{"compound": "pristine Pd(100)", "system": "recoil ejection of Pd from the surface, one recoil event of 5.426 eV, momentum normal to the surface and toward the vacuum, outermost Pd held to the surface by 8 Pd–Pd bonds, 1.21 nm² cell at 0 K", "method": "r2SCAN molecular dynamics", "greatest force pulling the Pd back [eV/Å]": 1.78, "rise of the Pd at the greatest force [Å]": 1.68, "angle of its flight from the normal (as the Pd comes clear) [degrees]": 0, "kinetic energy of its lateral motion (as the Pd comes clear) [eV]": 0.00, "kinetic energy of the slab (as the Pd comes clear) [eV]": 0.24, "largest displacement in the slab (as the Pd comes clear) [Å]": 0.11}